Computed values

Within PBEsol ΔSCF on r2SCAN+rVV10 geometries, a Xe atom (in FXe; bonded to F, and to O of the surface) of reacted XeF2 (split into FHOXe (with OH from the slab, with no bond to the surface) and F (on Si)) on (101)-oriented α-cristobalite SiO2 with a single-silanol surface concentration of 4.9 × 10¹⁴ cm⁻² (coverage 0.61 per nm²) (remark: its lab check passed, but had no case like this; other products may be lower; less sure, as electrons probably drifted into a level that the hole pulls down) is found to have a core-level Xe 3d5/2 binding energy (from the vacuum level of the adsorbate-free surface, calibrated to one measured line) of 677.96 eV.